Calculations on GaAl3Zn2Se4S4 in P222 with SevenNet-l3i5 (machine-learned potential) yield a formation energy of -0.9 eV atom⁻¹. Calculations on Zn5NbZr4 in P4/mmm with r2SCAN+SOC (remark: doubtful: it includes the strain energy of another functional's geometry) yield a formation energy of -0.2 eV atom⁻¹. Calculations on Ru3Ir in Pmmn with HSE06 (remark: doubtful: it includes the strain energy of another functional's geometry) yield a formation energy of 0.0 eV atom⁻¹. Calculations on Hg3AgAu3Mg2 in Cm with r2SCAN yield a formation energy of -0.2 eV atom⁻¹. With HSE06, we obtain for In2BiTe in Cmcm (remark: doubtful: it includes the strain energy of another functional's geometry) a formation energy of -0.1 eV atom⁻¹. With rMS-RPBEl, we obtain for Fe4ZrGe2 in P42/mnm (remark: doubtful: it includes the strain energy of another functional's geometry) a formation energy of -0.3 eV atom⁻¹. Calculations on AlInTe2S in Cm with PBEsol+D3(BJ) yield a formation energy of -0.4 eV atom⁻¹. Calculations on VCu3Ba2S6 in C2/c with r2SCAN yield a formation energy of -1.3 eV atom⁻¹. Calculations on Cu3Co in C2/m with MACE-MPA-0 (machine-learned potential) yield a formation energy of 0.1 eV atom⁻¹. Calculations on Zr3Zn3N in Fd-3m with r2SCAN+SOC yield a formation energy of -0.9 eV atom⁻¹. With rev-vdW-DF2, we obtain for a sheet of TaO2I in Cmcm (1 layer) a formation energy of -2.4 eV atom⁻¹. Calculations on PtCu4Ga in P-3m1 with SG4 (remark: doubtful: it includes the strain energy of another functional's geometry) yield a formation energy of -0.2 eV atom⁻¹. Calculations on HgLiK2F6 in Fm-3m with LDA yield a formation energy of -2.5 eV atom⁻¹. With LAK, we obtain for Sn2Pb4S2Te3Se in Amm2 (remark: doubtful: it includes the strain energy of another functional's geometry) a formation energy of -0.4 eV atom⁻¹. With r2SCAN+rVV10, we obtain for HfNiAs2 in Pnma a formation energy of -0.7 eV atom⁻¹. With r2SCAN, we obtain for Bi2AcLi2K in P-3m1 a formation energy of -0.9 eV atom⁻¹. With r2SCAN, we obtain for palladium(II) oxide chloride in I41/amd a formation energy of -0.6 eV atom⁻¹. Calculations on Lu4C3 in I-43d with PBEsol yield a formation energy of -0.4 eV atom⁻¹. Calculations on CoFeLi2O4 in Imm2 with N12 (remark: doubtful: it includes the strain energy of another functional's geometry) yield a formation energy of -1.5 eV atom⁻¹. With PBEsol+D3, we obtain for CsCO3 in R-3c (remark: doubtful: it includes the strain energy of another functional's geometry) a formation energy of -1.5 eV atom⁻¹. With MACE-MPA-0 (machine-learned potential), we obtain for Cu6Cd3MgSi2 in P3m1 a formation energy of -0.1 eV atom⁻¹. Calculations on Zr6B2CS3 in C2/m with HSE06 (remark: doubtful: it includes the strain energy of another functional's geometry) yield a formation energy of -1.4 eV atom⁻¹. With PBEsol, we obtain for silver tetrathioarsenate in Pmn21 a formation energy of -0.1 eV atom⁻¹. Calculations on Al2ZnNi3 in P4/mmm with r2SCAN-L (remark: doubtful: it includes the strain energy of another functional's geometry) yield a formation energy of -0.5 eV atom⁻¹. Calculations on Mg6Ba6AsP5H6 in P31m with vdW-DF-cx (remark: doubtful: it includes the strain energy of another functional's geometry) yield a formation energy of -0.9 eV atom⁻¹. Calculations on CuNi2Ru2Fe in C2 with r2SCAN (remark: not the ground state; doubtful) yield a formation energy of 0.2 eV atom⁻¹. Calculations on CuRbCs4Sb2 in R-3m with PET-OMAD-S (machine-learned potential) yield a formation energy of -0.3 eV atom⁻¹. Calculations on Li4HfTi3Rh4Pb4 in P-43m with MACE-MPA-0+D3(BJ) (machine-learned potential) yield a formation energy of -0.5 eV atom⁻¹. Calculations on PdPtTe2Se2 in Pc with PBEsol yield a formation energy of -0.3 eV atom⁻¹. Calculations on YTi2Rh2 in I4/mmm with HSE06 (remark: doubtful: it includes the strain energy of another functional's geometry) yield a formation energy of -0.8 eV atom⁻¹. Experiment gives Zn2TiO4 (P4322) a formation enthalpy of -1649.8 kJ/mol (tetragonal, 298 K). Calculations on dizinc titanate in P4322 with r2SCAN yield a formation energy of -2.4 eV atom⁻¹. With r2SCAN+rVV10, we obtain for Ga3NiY3Si2 in P-62m a formation energy of -0.8 eV atom⁻¹.